Calculated properties

amorphous In-Ga oxide (In:Ga = 1:1), O atom (bonded to 2 In and 2 Ga; 3.45 Å from the defect) at interstitial H (charge -1; as H on metal; nearest metals In at 1.8 Å, Ga at 2.9 Å, Ga at 3.0 Å, Ga at 3.2 Å and Ga at 3.3 Å) by HSE06 on r²SCAN geometries (remark: such values missed their lab check; a learned potential made the glass; usually not the lowest form at this charge) -> ¹⁷O NMR quadrupolar coupling parameter C_Q -3.70 MHz
amorphous In-Ga-Zn oxide (In:Ga:Zn = 1:4:1), O atom (bonded to 2 Ga and 1 Zn; 2.92 Å from the defect) at an O vacancy (charge +2; the missing O was bonded to 3 Ga; nearest metals Ga at 2.4 Å, Ga at 2.8 Å, Ga at 2.9 Å, Ga at 3.2 Å and Ga at 3.3 Å) by r2SCAN meta-GGA (remark: such values missed their lab check; a learned potential made the glass; includes a lasting rearrangement of the glass) -> ¹⁷O NMR quadrupolar coupling parameter C_Q 3.64 MHz, asymmetry parameter of the nuclear quadrupole interaction 0.45